Simulation summary

We ran PBE on ScVAs$_{2}$ (scandium vanadium arsenide) (space group R-3m, #166) (+1.6% biaxial strain in the (0001) plane) and found that its magnetic moment per atom is 0.43 μB per atom.